DFT results

Dichlorobis(cyclopentadienyl)hafnium adsorbed on a full inhibitor layer of acetic acid (bound by AcOH + OH* → C2H3O2* + H2O; 3.4 per nm²), less one molecule per cell, on amorphous SiO2 with 4.1 OH per nm² (1.45 nm² cell, gas at 10 Pa) was studied in transition-state theory on HSE06-D3(BJ)//r2SCAN+rVV10 (remark: not checked against measurements; one patch of a glass that a learned potential made; the slab has a lower form; with estimated vibrations), where its lg θeq for molecular adsorption at 250 °C, with no reactions considered equals -4.2.

HfCl4 adsorbed on a full inhibitor layer of (dimethylamino)trimethylsilane (bound by SiMe3(NMe2) + H* → SiC3H9* + C2H7N; 2.8 per nm²) on Cu2O(100) with bridging OH at an areal density of 5.6/nm², standing in for copper's native oxide (1.43 nm² periodic slab, gas held at 10 Pa) was studied in transition-state theory on optB88-vdW//r2SCAN+rVV10 (remark: not checked against measurements; with estimated vibrations), where its lg θeq for molecular adsorption at 250 °C, with no reactions considered equals -8.8.

H2 adsorbed on amorphous MoO3, OH coverage 4.1 nm⁻² (native MoOx model) (1.46 nm² periodic slab, gas held at 10 Pa) was studied in transition-state theory on r2SCAN+rVV10 (remark: not checked against measurements; one patch of a glass that a learned potential made), where its lg θeq for molecular adsorption at 250 °C, with no reactions considered equals -7.9.

HfCl4 adsorbed on a full inhibitor layer of trimethoxy(propyl)silane (bound by Si(nPr)(OMe)3 + H* → SiC5H13O2* + CH4O; 2.3 per nm²), less one molecule per cell, on hydroxylated (-111) surface of monoclinic ZrO2, with 4.5 bridging OH groups per nm² (1.33 nm² periodic slab, gas held at 10 Pa) was studied in transition-state theory on rev-vdW-DF2//r2SCAN+rVV10 (remark: not checked against measurements; with estimated vibrations), where its lg θeq for molecular adsorption at 250 °C, with no reactions considered equals 0.0.

Within transition-state theory on rev-vdW-DF2//r2SCAN+rVV10, tricarbonyl(2,3-dimethylbutadiene)ruthenium adsorbed on Cl-capped silicon (100)-(2×1) surface, one Cl on each atom of the dimers (1.18 nm² periodic slab, gas held at 10 Pa) (remark: not checked against measurements) is found to have a lg θeq for molecular adsorption at 250 °C, with no reactions considered of -10.2.

Within transition-state theory on rev-vdW-DF2//r2SCAN+rVV10, trichloro(cyclopentadienyl)hafnium adsorbed on a full inhibitor layer of aniline (bound by aniline → C6H6N* + ½ H2; 2.0 per nm²), less one molecule per cell, on bare W(110) (1.48 nm² cell, gas at 10 Pa) (remark: not checked against measurements; with estimated vibrations) is found to have a lg θeq for molecular adsorption at 250 °C, with no reactions considered of 0.0.

AsH3 adsorbed on Cl-covered Si0.5Ge0.5(100)-(2×1) in which both atoms of every dimer carry one Cl each (1.22 nm² periodic slab, gas held at 10 Pa) was studied in transition-state theory on ωB97M-V//r2SCAN+rVV10 (remark: not checked against measurements; one random arrangement of the alloy), where its lg θeq for molecular adsorption at 250 °C, with no reactions considered equals -8.8.

Within transition-state theory on HSE06-D3(BJ)//r2SCAN+rVV10, tetrakis(dimethylamido)hafnium adsorbed on a full inhibitor layer of butanoic acid (bound by nPrCOOH + NH2* → C4H7O2* + NH3; 4.3 per nm²), less one molecule per cell, on a-Si3N4 surface bearing 4.3 NH2 groups and 4.3 NH groups per nm² (1.16 nm² periodic slab, gas held at 10 Pa) (remark: not checked against measurements; one patch of a glass that a learned potential made; the slab has a lower form; with estimated vibrations) is found to have a lg θeq for molecular adsorption at 250 °C, with no reactions considered of -9.0.

Within transition-state theory on rev-vdW-DF2//r2SCAN+rVV10, dichlorodimethylsilane adsorbed on bare TiN(100) (1.16 nm² cell, gas at 10 Pa) (remark: not checked against measurements) is found to have a lg θeq for molecular adsorption at 250 °C, with no reactions considered of -2.0.

MoF6 adsorbed on bare Mo(110) surface (1.12 nm² periodic slab, gas held at 10 Pa) was studied in transition-state theory on optB88-vdW//r2SCAN+rVV10 (remark: not checked against measurements), where its lg θeq for molecular adsorption at 250 °C, with no reactions considered equals 0.0.

Within transition-state theory on HSE06-D3(BJ)//r2SCAN+rVV10, methoxo(methyl)bis(methylcyclopentadienyl)hafnium adsorbed on amorphous HfO2 surface bearing 6.7 OH groups per nm² (1.19 nm² periodic slab, gas held at 10 Pa) (remark: not checked against measurements; one patch of a glass that a learned potential made) is found to have a lg θeq for molecular adsorption at 250 °C, with no reactions considered of 0.0.

MoOF4 adsorbed on amorphous TiO2 with 4.1 OH per nm² (1.46 nm² cell, gas at 10 Pa) was studied in transition-state theory on ωB97M-V//r2SCAN+rVV10 (remark: not checked against measurements; one patch of a glass that a learned potential made), where its lg θeq for molecular adsorption at 250 °C, with no reactions considered equals -1.2.